First-principles data

| crystal | symmetry | system | method | remark | formation energy E<sub>f</sub> [eV] |
|---|---|---|---|---|---|
| W<sub>2</sub>TiMoTe<sub>8</sub> | Pmm2, orthorhombic | neutral Te self-interstitial, supercell size: 24 atoms, reference: pure elements | PET-OMat-S (machine-learned potential) | doubtful: it includes the strain energy of another functional's geometry | 2.50 |
| Sc<sub>2</sub>Mn<sub>2</sub>CSi<sub>2</sub> | I4/mmm, tetragonal | neutral Sc self-interstitial, supercell size: 35 atoms, reference: pure elements | hybrid DFT (HSE06) | doubtful: it includes the strain energy of another functional's geometry | 4.18 |